First-principles data

[PBEsol] Si(100)-(2×1), with one OH and one H on each dimer, and every OH on the same side of the row, band of the rock of CH3 bonded to C (mixed with the rock of CH3 bonded to N; C-C stretch of CH3 bonded to C; the highest in wavenumber of 3 such; 4 modes per cell) at the reacting site after the step O-H* + Hf(NEtMe)4 → O-Hf(NEtMe)3* + HNEtMe, 1.2 nm² cell (remark: not checked against measurements; the product may have lower forms; rough, from few k-points): absolute IR intensity A per cell (E ∥ surface, both directions summed) = 22 km/mol
[PBEsol] alpha-cristobalite SiO2 (101) surface carrying 4.9 × 10¹⁴ single silanols/cm², band of the scissor of CH2 bonded to C and Si (one mode per cell) at the reacting site after the step O-H* + Si(nPr)Cl3 → O-Si(nPr)Cl2* + HCl, 1.6 nm² cell (remark: not checked against measurements; the product may have lower forms): per-cell infrared absorption intensity for light polarized normal to the surface = 3.1 km/mol